Relaxed structures from a DFT study of an O vacancy near the interface of Al2SiO5 on GaN(0001)

They can include metastable forms and reference structures, such as a clean host or a free molecule. Learned potentials proposed many of the starting structures, and made any amorphous part.

A reaction's end (Al30Ga75H6N75O75Si15), relaxed in r2SCAN:
276
Lattice="11.4785 0 0 -0.4415 11.47 0 0.5053 -0.5656 23.5528" pbc="T T T"
N 3.59 0.93 0.036
N 7.241 8.613 0.039
N 1 10.143 0.042
N 0.472 1.669 0.061
N 2.702 3.968 0.089
N 8.081 5.56 0.073
N 10.287 7.854 0.066
N 9.385 10.88 0.076
Ga 8.46 0.735 0.493
Ga 5.388 1.5 0.502
Ga 7.577 3.741 0.55
Ga 4.514 4.523 0.588
Ga 1.429 5.302 0.646
Ga 9.877 6.016 0.625
Ga 6.699 6.833 0.627
Ga 3.646 7.537 0.552
Ga 5.856 9.84 0.57
Ga 2.821 10.563 0.605
Ga 2.247 2.199 0.701
Ga 10.687 3.005 0.655
Ga 0.592 8.338 0.662
Ga 8.938 9.09 0.725
Ga -0.328 11.386 0.724
N 8.474 0.698 2.477
N 5.403 1.454 2.481
N 7.604 3.748 2.514
N 3.625 7.567 2.541
N 5.853 9.89 2.533
N 2.298 2.2 2.624
N 10.693 2.985 2.597
N 4.518 4.504 2.555
N 1.436 5.301 2.592
N 9.832 6.047 2.576
N 6.728 6.817 2.582
N 0.57 8.34 2.593
N 8.952 9.109 2.64
N 2.764 10.627 2.563
N -0.341 11.386 2.639
Ga 6.721 0.198 3.18
Ga 3.654 0.934 3.21
Ga 8.913 2.476 3.185
Ga 5.841 3.236 3.175
Ga 2.762 4.004 3.211
Ga 11.148 4.772 3.225
Ga 8.051 5.532 3.191
Ga 4.954 6.292 3.184
Ga 1.891 7.069 3.243
Ga 10.28 7.825 3.238
Ga 7.161 8.6 3.213
Ga 4.087 9.348 3.188
Ga 1.009 10.124 3.244
Ga 9.353 10.909 3.231
Ga 0.533 1.709 3.262
N 6.725 0.195 5.143
N 8.927 2.473 5.138
N 5.845 3.24 5.131
N 8.055 5.531 5.144
N 4.954 6.293 5.14
N 3.645 0.944 5.169
N 0.543 1.706 5.205
N 2.758 3.998 5.168
N 11.152 4.765 5.167
N 1.877 7.07 5.184
N 10.276 7.84 5.181
N 7.162 8.603 5.162
N 4.08 9.359 5.15
N 0.996 10.133 5.189
N 9.367 10.905 5.176
Ga 11.578 -0.08 5.838
Ga 8.486 0.705 5.814
Ga 5.405 1.474 5.809
Ga 2.318 2.218 5.822
Ga 10.686 2.986 5.806
Ga 7.605 3.746 5.793
Ga 4.528 4.513 5.801
Ga 1.441 5.278 5.805
Ga 9.824 6.045 5.785
Ga 6.716 6.805 5.777
Ga 3.653 7.573 5.803
Ga 0.565 8.351 5.831
Ga 8.931 9.111 5.798
Ga 5.837 9.879 5.801
Ga 2.765 10.631 5.827
N 7.613 3.746 7.738
N 9.842 6.05 7.721
N 6.708 6.802 7.72
N 3.653 7.57 7.747
N 8.936 9.106 7.748
N 11.57 -0.086 7.802
N 8.495 0.704 7.763
N 5.399 1.49 7.762
N 2.309 2.213 7.788
N 10.69 2.986 7.754
N 4.528 4.511 7.757
N 1.447 5.282 7.751
N 0.581 8.37 7.781
N 5.831 9.88 7.758
N 2.756 10.632 7.791
Ga 8.06 5.539 8.346
Ga 6.72 0.209 8.371
Ga 3.652 0.942 8.421
Ga 0.522 1.71 8.399
Ga 8.924 2.495 8.438
Ga 2.768 4.012 8.4
Ga 11.157 4.768 8.362
Ga 4.955 6.29 8.415
Ga 1.898 7.066 8.395
Ga 10.283 7.837 8.358
Ga 7.163 8.577 8.359
Ga 4.069 9.335 8.425
Ga 9.346 10.882 8.43
Ga 5.868 3.274 8.46
Ga 0.998 10.149 8.473
N 8.095 5.591 10.242
N 6.702 0.226 10.31
N 11.173 4.764 10.315
N 1.906 7.063 10.331
N 10.33 7.844 10.292
N 7.147 8.569 10.297
N 3.646 0.937 10.391
N 0.507 1.701 10.364
N 8.95 2.482 10.387
N 5.872 3.292 10.417
N 2.748 4.01 10.368
N 4.941 6.271 10.379
N 4.06 9.306 10.381
N 9.306 10.864 10.408
N 0.991 10.184 10.496
Ga 9.843 6.068 10.831
Ga 2.284 2.214 10.885
Ga 1.44 5.305 10.95
Ga 6.73 6.769 10.897
Ga 0.595 8.334 10.944
Ga 5.844 9.872 10.85
Ga 11.486 -0.057 11.027
Ga 8.436 0.731 10.985
Ga 5.414 1.509 10.954
Ga 10.688 3.013 10.975
Ga 4.514 4.508 11.05
Ga 8.917 9.023 10.987
Ga 3.645 7.529 11.128
Ga 2.825 10.617 11.107
Ga 7.714 3.856 11.31
H 9.015 8.683 12.474
O 5.967 10.152 12.618
O 9.9 5.853 12.72
O 6.789 6.429 12.729
O 2.183 2.09 12.758
O 0.968 8.18 12.768
O 11.069 0.365 12.9
O 8.25 0.859 12.903
O 5.337 1.649 12.874
O 11.079 3.177 12.892
O 4.101 4.157 12.932
O 1.212 5.447 12.852
O 3.562 7.106 12.919
O 3.308 10.503 12.889
H 6.448 3.999 13.413
Al 8.269 5.535 13.402
Al 0.566 1.788 13.517
Al 11.159 4.857 13.466
Al 3.781 2.267 13.615
Al 6.763 1.22 13.829
Al 2.129 6.672 13.784
Al 9.546 0.06 13.883
Si 6.449 9.91 14.081
O 8.102 9.988 14.069
H 6.449 3.917 14.151
Si 0.546 8.828 14.186
Al 6.336 7.006 14.373
O 10.486 8.982 14.447
Si 2.853 10.827 14.377
Si 4.214 4.779 14.462
O 1.34 10.204 14.452
O 8.132 7.03 14.629
O 3.391 0.925 14.697
O 8.734 4.476 14.744
O 5.914 8.611 14.813
Al 8.877 8.588 14.895
O 6.409 -0.234 14.954
O 5.395 5.7 14.974
O 7.178 2.284 15.095
O 2.855 5.486 15.096
O 1.099 7.533 15.092
O 0.705 1.695 15.199
O 4.066 3.257 15.151
O 11.175 5.212 15.26
O 9.672 0.621 15.478
O 3.581 10.298 15.824
Si 9.705 4.723 15.95
Al 11.554 6.705 16.448
O 8.684 9.178 16.466
Al 5.599 -0.382 16.619
Al 1.043 0.783 16.566
Si 6.682 2.413 16.582
Al 3.58 2.386 16.739
O 5.306 1.486 16.789
O 10.043 3.311 16.754
O 1.769 3.472 16.931
O 9.641 6.067 16.911
O 0.747 10.537 16.862
Al 9.48 1.355 16.979
Al 2.762 5.023 16.959
O 6.588 3.879 17.179
O 2.664 0.949 17.311
O 1.445 6.147 17.43
O 11.139 8.1 17.429
Al 2.651 10.616 17.393
O 7.771 1.59 17.542
Al 11.673 3.221 17.603
O 3.872 6.589 17.68
O 6.697 6.751 17.661
O 6.524 10.168 17.659
O 3.991 3.859 17.753
Si 8.136 9.697 17.836
O 11.276 1.371 17.852
Si 0.377 9.39 17.969
Al 8.4 6.721 18.205
O 2.019 9.031 18.177
O 4.211 10.801 18.196
O 9.347 -0.302 18.251
Al 2.399 7.297 18.446
Si 5.319 6.891 18.476
Al 5.554 4.077 18.578
O 8.352 8.434 18.842
O 11.268 4.119 19.025
O 5.005 8.311 19.201
Al 5.454 10.063 19.189
O 11.236 10.181 19.198
Al 10.74 0.137 19.251
O 8.803 5.314 19.266
Al 7.535 1.718 19.393
O 9.151 2.548 19.448
O 5.395 5.59 19.522
O 6.194 2.811 19.616
Si 9.76 4.096 19.627
O 7.088 0.055 19.936
O 2.064 6.959 20.056
O 10.685 0.9 20.893
O 5.351 10.011 21.063
O 10.162 3.815 21.249
O 1.743 -0.371 21.294
O 7.657 1.957 21.331
O 1.414 2.575 21.315
O 2.334 4.728 21.319
O 9.394 7.306 21.295
O 6.353 7.502 21.341
O 8.047 9.86 21.338
O 4.61 2.603 21.409
O 2.932 9.044 21.361
Al 9.44 2.151 21.518
Si 6.238 2.929 21.518
O 6.694 4.472 21.484
Al 5.675 5.878 21.496
O 0.283 6.022 21.475
Si 2.428 6.357 21.5
O 4.059 6.686 21.489
O 0.239 8.648 21.453
Si 6.752 10.796 21.471
Al 0.472 4.238 21.62
Al 4.61 8.443 21.561
Al 7.934 8.141 21.688
Al 0.831 0.993 21.758
Al 3.054 3.203 21.798
Si 1.524 9.595 21.819
Si 10.877 7.317 21.863
H 4.043 0.365 22.568
H 8.552 5.013 22.605
H 9.897 10.235 22.61
N 7.176 -0.338 23.245
N 9.471 1.944 23.416
N 6.319 2.696 23.414
N 2.323 6.528 23.373
N 11.696 4.176 23.534
N 5.48 5.721 23.523
N 4.633 8.744 23.505

A reaction's end (Al30Ga75H6N75O75Si15), relaxed in r2SCAN:
276
Lattice="11.4785 0 0 -0.4415 11.47 0 0.5053 -0.5656 23.5528" pbc="T T T"
N 3.591 0.92 0.028
N 7.239 8.606 0.036
N 0.996 10.132 0.04
N 0.474 1.661 0.064
N 2.704 3.96 0.081
N 8.081 5.552 0.072
N 10.285 7.845 0.064
N 9.384 10.87 0.074
Ga 8.461 0.724 0.495
Ga 5.388 1.496 0.494
Ga 7.574 3.733 0.549
Ga 3.644 7.527 0.547
Ga 4.517 4.514 0.578
Ga 1.427 5.291 0.637
Ga 9.878 6.006 0.62
Ga 6.699 6.824 0.622
Ga 5.851 9.829 0.566
Ga 2.821 10.55 0.595
Ga 2.251 2.191 0.691
Ga 10.691 2.998 0.657
Ga 0.589 8.327 0.661
Ga 8.937 9.078 0.725
Ga -0.328 11.376 0.721
N 8.478 0.682 2.477
N 5.404 1.44 2.475
N 7.605 3.736 2.514
N 3.625 7.553 2.539
N 5.855 9.872 2.531
N 2.301 2.187 2.615
N 10.697 2.974 2.599
N 4.519 4.494 2.55
N 1.435 5.288 2.587
N 9.832 6.034 2.574
N 6.73 6.804 2.579
N 0.568 8.325 2.594
N 8.952 9.091 2.641
N 2.765 10.61 2.556
N -0.339 11.371 2.636
Ga 6.722 0.18 3.171
Ga 3.654 0.918 3.197
Ga 8.915 2.461 3.177
Ga 5.841 3.223 3.165
Ga 2.762 3.991 3.2
Ga 11.149 4.763 3.223
Ga 8.052 5.52 3.188
Ga 4.957 6.281 3.181
Ga 1.893 7.055 3.24
Ga 10.28 7.808 3.242
Ga 7.162 8.583 3.215
Ga 4.088 9.333 3.184
Ga 1.011 10.108 3.241
Ga 9.356 10.89 3.228
Ga 0.537 1.693 3.253
N 6.73 0.171 5.132
N 8.933 2.454 5.13
N 5.844 3.222 5.122
N 8.057 5.515 5.145
N 4.963 6.282 5.141
N 4.084 9.341 5.149
N 3.643 0.921 5.155
N 0.549 1.685 5.197
N 2.756 3.982 5.158
N 11.151 4.754 5.169
N 1.883 7.055 5.185
N 10.276 7.816 5.191
N 7.166 8.578 5.168
N 0.999 10.111 5.188
N 9.375 10.878 5.173
Ga 11.583 -0.101 5.834
Ga 8.494 0.68 5.797
Ga 5.405 1.448 5.782
Ga 2.323 2.199 5.811
Ga 10.696 2.967 5.79
Ga 7.608 3.727 5.775
Ga 4.526 4.501 5.782
Ga 1.443 5.263 5.799
Ga 9.819 6.024 5.8
Ga 6.724 6.783 5.793
Ga 3.659 7.557 5.806
Ga 0.567 8.332 5.833
Ga 8.932 9.089 5.806
Ga 5.842 9.855 5.798
Ga 2.768 10.609 5.823
N 8.511 0.673 7.742
N 5.397 1.454 7.726
N 10.71 2.966 7.735
N 7.613 3.715 7.718
N 4.521 4.505 7.733
N 1.448 5.268 7.747
N 9.827 6.02 7.75
N 11.578 -0.11 7.799
N 2.318 2.191 7.778
N 6.727 6.769 7.751
N 3.663 7.552 7.755
N 0.579 8.346 7.787
N 8.937 9.08 7.76
N 5.842 9.851 7.755
N 2.76 10.603 7.789
Ga 6.731 0.189 8.345
Ga 3.659 0.913 8.41
Ga 0.534 1.686 8.39
Ga 8.942 2.466 8.389
Ga 5.848 3.24 8.393
Ga 2.769 3.992 8.383
Ga 11.165 4.744 8.356
Ga 8.053 5.481 8.381
Ga 4.962 6.27 8.422
Ga 1.904 7.05 8.395
Ga 10.283 7.814 8.369
Ga 7.166 8.556 8.384
Ga 4.083 9.319 8.435
Ga 9.358 10.855 8.432
Ga 1.003 10.127 8.478
N 6.727 0.22 10.265
N 8.983 2.456 10.317
N 5.82 3.258 10.317
N 2.747 3.994 10.348
N 11.185 4.741 10.314
N 8.078 5.465 10.323
N 1.916 7.05 10.333
N 10.321 7.804 10.309
N 7.15 8.533 10.334
N 3.651 0.902 10.38
N 0.525 1.677 10.356
N 4.959 6.253 10.397
N 4.084 9.293 10.391
N 9.325 10.827 10.417
N 0.994 10.157 10.499
Ga 9.843 6.02 10.82
Ga 5.417 1.47 10.937
Ga 2.305 2.193 10.873
Ga 1.453 5.29 10.944
Ga 6.747 6.726 10.927
Ga 5.861 9.881 10.895
Ga 11.5 -0.073 11.047
Ga 8.462 0.708 10.954
Ga 10.705 2.983 10.953
Ga 4.506 4.484 11.023
Ga 0.596 8.312 10.951
Ga 8.92 8.998 11.019
Ga 3.657 7.522 11.129
Ga 2.832 10.59 11.119
Ga 7.621 3.68 11.193
H 8.983 8.61 12.503
O 6.009 10.411 12.591
O 2.238 2.119 12.742
O 9.918 5.825 12.718
O 8.387 1.068 12.829
O 5.427 1.824 12.812
O 1.228 5.465 12.845
O 6.911 6.383 12.777
O 0.975 8.187 12.781
O 11.111 0.387 12.904
O 11.096 3.176 12.879
O 4.127 4.229 12.912
O 3.573 7.122 12.923
O 3.317 10.474 12.894
Al 7.131 2.274 13.322
Al 0.626 1.799 13.502
H 6.411 4.146 13.489
Al 11.203 4.841 13.468
Al 3.858 2.281 13.602
Al 8.424 5.913 13.616
Al 2.118 6.723 13.774
Al 9.535 0.208 13.888
O 8.113 10.149 14.022
Si 6.425 10.137 14.082
H 6.447 4.064 14.234
Si 0.547 8.871 14.191
Al 6.279 7.103 14.337
Si 4.187 4.841 14.446
O 10.484 8.996 14.439
O 1.334 10.254 14.432
Si 2.875 10.84 14.381
O 5.878 8.717 14.592
O 3.448 0.94 14.662
O 8.102 7.247 14.729
O 8.691 4.618 14.764
Al 8.858 8.818 14.932
O 7.246 2.326 15.039
O 5.365 5.784 14.952
O 4.075 3.309 15.123
O 2.83 5.527 15.092
O 1.101 7.578 15.1
O 6.452 -0.252 15.171
O 0.781 1.767 15.18
O 11.16 5.247 15.246
O 9.791 0.702 15.494
O 3.534 10.303 15.845
Si 9.705 4.761 15.971
Al 11.553 6.754 16.447
Al 1.019 0.811 16.54
Si 6.679 2.41 16.505
O 8.703 9.398 16.495
Al 5.581 -0.357 16.652
Al 3.587 2.414 16.713
O 10.039 3.35 16.744
O 5.286 1.535 16.779
O 1.759 3.526 16.934
O 9.641 6.103 16.923
O 0.723 10.568 16.857
Al 9.465 1.366 17.006
Al 2.754 5.06 16.965
O 6.593 3.878 17.128
O 2.647 0.985 17.282
O 1.435 6.192 17.43
O 11.115 8.141 17.42
Al 2.623 10.652 17.391
O 7.743 1.586 17.501
Al 11.673 3.248 17.604
O 3.994 3.892 17.728
O 3.861 6.618 17.684
O 6.686 6.793 17.695
O 6.508 10.142 17.777
O 11.28 1.406 17.851
Si 8.125 9.751 17.903
Si 0.353 9.427 17.969
Al 8.398 6.735 18.226
O 1.991 9.065 18.192
O 4.18 10.828 18.217
O 9.31 -0.228 18.331
Al 5.569 4.082 18.535
Si 5.299 6.903 18.502
Al 2.39 7.336 18.454
O 8.403 8.442 18.832
O 11.267 4.136 19.033
Al 5.403 10.071 19.224
O 11.214 10.219 19.198
Al 10.746 0.192 19.261
O 8.793 5.311 19.262
O 4.945 8.307 19.258
Al 7.539 1.722 19.364
O 9.16 2.546 19.384
O 5.387 5.582 19.516
O 6.214 2.836 19.601
Si 9.751 4.091 19.615
O 7.041 0.096 19.977
O 2.057 6.961 20.057
O 10.69 0.921 20.912
O 5.335 10.012 21.085
O 10.151 3.804 21.239
O 1.742 -0.377 21.297
O 7.684 1.996 21.317
O 1.422 2.568 21.309
O 2.325 4.725 21.313
O 9.387 7.304 21.295
O 6.352 7.496 21.333
O 8.028 9.859 21.324
O 4.622 2.622 21.393
O 0.229 8.645 21.448
O 2.925 9.033 21.364
Al 9.447 2.15 21.544
Si 6.253 2.943 21.492
O 6.71 4.485 21.486
Al 5.674 5.872 21.489
O 0.272 6.015 21.471
Si 2.424 6.353 21.497
O 4.056 6.671 21.49
Al 4.605 8.428 21.539
Si 6.738 10.8 21.476
Al 0.468 4.232 21.603
Al 7.928 8.141 21.686
Al 0.84 0.992 21.763
Al 3.061 3.205 21.786
Si 1.517 9.586 21.818
Si 10.871 7.312 21.859
H 4.045 0.352 22.56
H 8.547 5.003 22.605
H 9.898 10.223 22.608
N 7.178 -0.342 23.248
N 9.472 1.936 23.432
N 6.322 2.691 23.405
N 2.319 6.519 23.371
N 11.694 4.166 23.525
N 5.48 5.714 23.521
N 4.632 8.731 23.498

A reaction's end (Al30Ga75H6N75O75Si15), relaxed in r2SCAN:
276
Lattice="11.4785 0 0 -0.4415 11.47 0 0.5053 -0.5656 23.5528" pbc="T T T"
N 3.591 0.934 0.031
N 7.245 8.621 0.031
N 1.001 10.145 0.038
N 0.475 1.673 0.062
N 2.709 3.971 0.079
N 8.083 5.562 0.07
N 10.29 7.854 0.06
N 9.386 10.883 0.077
Ga 8.459 0.736 0.495
Ga 5.388 1.506 0.497
Ga 7.577 3.743 0.548
Ga 3.65 7.541 0.543
Ga 4.521 4.526 0.577
Ga 1.43 5.303 0.634
Ga 9.88 6.016 0.617
Ga 6.705 6.84 0.62
Ga 5.857 9.845 0.564
Ga 2.822 10.565 0.6
Ga 2.25 2.204 0.694
Ga 10.688 3.009 0.653
Ga 0.593 8.338 0.655
Ga 8.941 9.09 0.722
Ga -0.327 11.388 0.721
N 8.469 0.697 2.478
N 5.398 1.454 2.479
N 7.598 3.747 2.514
N 4.515 4.504 2.549
N 3.62 7.566 2.535
N 5.85 9.888 2.53
N 2.293 2.2 2.618
N 10.688 2.986 2.596
N 1.429 5.299 2.583
N 9.827 6.044 2.572
N 6.726 6.817 2.577
N 0.565 8.337 2.588
N 8.948 9.106 2.639
N 2.76 10.624 2.559
N -0.345 11.385 2.638
Ga 6.715 0.195 3.177
Ga 3.647 0.932 3.204
Ga 8.907 2.474 3.183
Ga 5.835 3.235 3.172
Ga 2.756 4.004 3.202
Ga 11.142 4.772 3.224
Ga 8.046 5.53 3.188
Ga 4.951 6.292 3.177
Ga 1.887 7.067 3.237
Ga 10.275 7.82 3.236
Ga 7.157 8.598 3.212
Ga 4.083 9.346 3.183
Ga 1.004 10.12 3.24
Ga 9.348 10.907 3.229
Ga 0.527 1.708 3.257
N 6.715 0.189 5.14
N 8.916 2.468 5.14
N 5.831 3.234 5.132
N 8.043 5.523 5.144
N 4.946 6.291 5.136
N 4.07 9.354 5.147
N 3.631 0.937 5.163
N 0.531 1.703 5.202
N 2.742 3.994 5.16
N 11.137 4.762 5.17
N 1.867 7.065 5.182
N 10.265 7.829 5.182
N 7.152 8.595 5.164
N 0.984 10.124 5.186
N 9.356 10.9 5.175
Ga 11.569 -0.086 5.832
Ga 8.473 0.699 5.815
Ga 5.391 1.462 5.802
Ga 2.306 2.213 5.817
Ga 10.675 2.98 5.806
Ga 7.592 3.74 5.791
Ga 4.51 4.513 5.788
Ga 1.426 5.274 5.802
Ga 9.806 6.037 5.794
Ga 6.708 6.796 5.782
Ga 3.643 7.567 5.801
Ga 0.552 8.343 5.832
Ga 8.922 9.105 5.796
Ga 5.828 9.873 5.801
Ga 2.752 10.623 5.823
N 7.588 3.729 7.743
N 4.497 4.513 7.742
N 1.421 5.274 7.75
N 9.809 6.034 7.738
N 6.7 6.785 7.73
N 3.639 7.559 7.747
N 8.925 9.1 7.743
N 11.56 -0.095 7.794
N 8.478 0.698 7.768
N 5.376 1.469 7.754
N 2.291 2.206 7.784
N 10.672 2.977 7.76
N 0.56 8.355 7.785
N 5.82 9.871 7.757
N 2.738 10.618 7.786
Ga 6.702 0.198 8.386
Ga 3.629 0.927 8.421
Ga 0.507 1.697 8.398
Ga 8.909 2.482 8.433
Ga 5.82 3.257 8.413
Ga 2.742 4.004 8.395
Ga 11.136 4.762 8.37
Ga 8.033 5.515 8.372
Ga 4.941 6.283 8.42
Ga 1.883 7.056 8.395
Ga 10.259 7.824 8.364
Ga 7.155 8.57 8.356
Ga 4.056 9.327 8.424
Ga 9.338 10.876 8.426
Ga 0.98 10.137 8.474
N 6.683 0.214 10.327
N 11.148 4.758 10.328
N 8.044 5.496 10.294
N 1.89 7.049 10.33
N 10.288 7.812 10.298
N 7.149 8.549 10.286
N 3.613 0.919 10.383
N 0.483 1.686 10.364
N 8.938 2.477 10.401
N 5.78 3.28 10.357
N 2.713 4.001 10.364
N 4.931 6.264 10.389
N 4.049 9.296 10.375
N 9.303 10.868 10.388
N 0.969 10.161 10.493
Ga 2.261 2.2 10.886
Ga 9.8 6.039 10.856
Ga 6.72 6.764 10.92
Ga 0.563 8.312 10.937
Ga 5.837 9.851 10.859
Ga 11.475 -0.074 11.045
Ga 8.426 0.703 11.02
Ga 5.378 1.489 10.991
Ga 10.685 3.003 10.977
Ga 4.464 4.507 11.041
Ga 1.416 5.298 10.96
Ga 8.903 9.035 10.99
Ga 7.562 3.686 11.141
Ga 3.63 7.528 11.126
Ga 2.807 10.599 11.111
H 7.106 2.425 12.253
H 9.052 8.819 12.491
H 7.854 4.331 12.611
O 6.001 10.002 12.627
O 0.938 8.125 12.745
O 2.123 2.117 12.754
O 9.898 5.867 12.75
O 6.879 6.579 12.755
O 11.103 0.321 12.934
O 8.325 0.684 12.916
O 5.149 1.472 12.882
O 11.022 3.169 12.899
O 4.173 4.099 12.917
O 1.225 5.397 12.874
O 3.58 7.081 12.913
O 3.281 10.434 12.889
Al 0.528 1.789 13.541
Al 11.149 4.844 13.491
Al 6.803 1.393 13.62
Al 3.699 2.179 13.641
Al 8.305 5.701 13.551
Al 2.175 6.608 13.799
Al 9.58 -0.026 13.938
Si 6.444 9.934 14.12
Si 0.541 8.745 14.174
O 8.102 9.939 14.179
Si 4.286 4.7 14.444
Al 6.295 7.051 14.393
Si 2.817 10.769 14.374
O 10.483 8.862 14.473
O 1.323 10.112 14.461
O 3.206 0.864 14.7
O 8.774 4.527 14.794
O 5.558 5.55 14.849
O 8.09 7.064 14.769
O 6.429 -0.169 14.918
O 5.879 8.644 14.888
O 7.056 2.446 14.953
Al 8.884 8.591 15.021
O 4.043 3.199 15.139
O 2.973 5.482 15.102
O 1.141 7.474 15.076
O 0.667 1.778 15.231
O 11.216 5.204 15.286
O 9.707 0.624 15.5
O 3.599 10.305 15.812
Si 9.751 4.741 15.998
Si 6.688 2.47 16.485
Al 0.121 6.707 16.459
Al 5.635 -0.338 16.571
Al 1.094 0.822 16.55
O 8.834 9.235 16.573
O 5.324 1.527 16.758
Al 3.61 2.417 16.782
O 10.079 3.327 16.789
O 9.7 6.097 16.945
O 0.795 10.575 16.855
Al 9.515 1.386 16.988
O 1.823 3.496 16.966
Al 2.821 5.05 16.967
O 6.636 3.909 17.16
O 2.698 0.983 17.339
O 7.778 1.619 17.444
O 1.497 6.16 17.43
O 11.216 8.115 17.425
Al 2.692 10.648 17.383
Al 0.242 3.23 17.623
O 4.053 3.9 17.745
O 3.912 6.62 17.675
O 6.732 6.783 17.664
O 6.567 10.18 17.653
O 11.322 1.387 17.862
Si 8.171 9.739 17.897
Si 0.421 9.424 17.956
Al 8.431 6.748 18.233
O 2.062 9.069 18.184
O 4.258 10.839 18.164
O 9.342 -0.238 18.315
Al 2.432 7.33 18.445
Si 5.354 6.921 18.479
Al 5.619 4.107 18.563
O 8.353 8.457 18.895
O 11.297 4.123 19.049
O 5.022 8.338 19.202
Al 5.478 10.092 19.171
O 11.25 10.202 19.178
Al 10.778 0.174 19.253
Al 7.553 1.718 19.329
O 8.82 5.315 19.264
O 9.165 2.546 19.393
O 5.435 5.614 19.517
O 6.227 2.824 19.598
Si 9.771 4.089 19.616
O 7.08 0.073 19.917
O 2.074 6.97 20.049
O 10.701 0.917 20.901
O 5.354 10.032 21.057
O 10.155 3.8 21.241
O 1.747 -0.367 21.294
O 7.675 1.957 21.312
O 1.43 2.579 21.308
O 2.341 4.737 21.308
O 9.395 7.319 21.291
O 6.36 7.519 21.338
O 8.049 9.89 21.337
O 4.626 2.619 21.386
O 0.243 8.65 21.446
O 2.937 9.049 21.36
Al 9.446 2.143 21.53
Si 6.257 2.934 21.494
O 6.709 4.479 21.477
Al 5.691 5.888 21.49
O 0.273 6.021 21.459
Si 2.444 6.365 21.49
O 4.073 6.694 21.478
Al 4.621 8.457 21.549
Si 6.751 10.822 21.463
Al 0.474 4.24 21.598
Al 7.939 8.166 21.674
Al 0.845 1.002 21.761
Al 3.068 3.213 21.785
Si 1.527 9.598 21.815
Si 10.879 7.319 21.854
H 4.045 0.366 22.564
H 8.552 5.012 22.602
H 9.897 10.24 22.61
N 7.176 -0.329 23.243
N 9.472 1.944 23.423
N 6.326 2.698 23.401
N 2.328 6.531 23.362
N 11.698 4.177 23.52
N 5.486 5.726 23.516
N 4.636 8.749 23.499
